adsorbate-free Mo(110), surface Mo atom (bonded to 10 Mo, and to Hf of the adsorbate; level with the adsorbate-free surface's top heavy atom) beside the adsorbed product of the step Hf(NMe2)4 → Hf(NMe2)3* + NMe2*, coverage = 0.89/nm2 by r2SCAN+rVV10 (remark: the product may have lower forms) -> shortest Mo-Mo bond distance 2.65 Å, d_max(Mo–Mo) 3.19 Å, distance from surface Mo to the bonded Hf atom of the adsorbate 2.82 Å